DFT results

[GW (G0W0@r2SCAN)] BaAsO₃ (Fm-3m, no. 225): calculated electronic band gap = 1.41 eV
[DFT (r2SCAN)] low-temperature orthorhombic NaCN (Pmmn): calculated electronic band gap = 5.64 eV
[sX-LDA] KTlCl₄ (I4₁/a, no. 88): calculated electronic band gap = 3.30 eV
[DFT (r2SCAN)] Hg₂SeTe (P3m1, no. 156), on the lattice of Cd2SeTe: calculated electronic band gap = 0.00 eV
[CAM-B3LYP] KLiZnTe₂ (P3m1, no. 156): calculated electronic band gap = 4.15 eV
[DD-r2SCANH] HgZnSTe (I212121), +1.5% uniaxial strain along [001]: calculated electronic band gap = 1.21 eV
[mTASK] SbNS₂Cl₆ (Immm, no. 71), at 1 GPa: calculated electronic band gap = 2.66 eV
[LAK] Zn₂LaCu (F-43m, no. 216): calculated electronic band gap = 0.00 eV
[r2SCAN+D4] Ba₂CaO₃ (Immm, no. 71): calculated electronic band gap = 2.47 eV
[PBEsol+DMFT] Pd₇In (I4/mmm, no. 139), +1% uniaxial strain along [100]: calculated electronic band gap = 0.00 eV
[HSE12s+SOC] Au₂ZrP₂ (P-3m1, no. 164): calculated electronic band gap = 0.00 eV
[HSEsol] HfZr₃C₄ (Cm, no. 8), on the lattice of HfZr3B4: calculated electronic band gap = 0.00 eV
[hybrid DFT (HSE06)] AlBN₂ (P3m1, no. 156), +1% biaxial strain in the (0001) plane: calculated electronic band gap = 5.76 eV
[hybrid DFT (HSE06)] Ba₂TlSbO₆ (I4/m, no. 87), at 8 GPa: calculated electronic band gap = 2.00 eV
[hybrid DFT (HSE06)] CdSnF6 (Fm-3m), at 16 GPa: calculated electronic band gap = 6.10 eV
[DFT (r2SCAN)] ZnZrF₆ (R-3, no. 148): calculated electronic band gap = 6.80 eV
[DFT-PBEsol] In6P2As3Sb (P-4m2): calculated electronic band gap = 0.00 eV
[rev-vdW-DF2] K6Zn3O (C2/m): calculated electronic band gap = 0.00 eV
[HSE03] ScZr₃Ga₂ (P-4m2, no. 115): calculated electronic band gap = 0.00 eV
[hybrid DFT (HSE06)] AlNb₄ (C2/m, no. 12): calculated electronic band gap = 0.00 eV
[optB86b-vdW] CoPt (R-3m), on the lattice of RhPt: calculated electronic band gap = 0.00 eV [measured: unstrained CoPt (phase not stated): band gap 0 eV (metallic, no gap)]
[HSE06+D3(BJ)] Sn₄TiS₄Se₆ (P3m1, no. 156), +2.25% biaxial strain in the (0001) plane: calculated electronic band gap = 0.86 eV
[optB88-vdW] Hf₃Rh₆Zn₂Ga (Immm, no. 71): calculated electronic band gap = 0.00 eV
[hybrid DFT (HSE06)] Ba2ZnSeO6 (Fm-3m), -1.2% biaxial strain in the (001) plane: calculated electronic band gap = 1.43 eV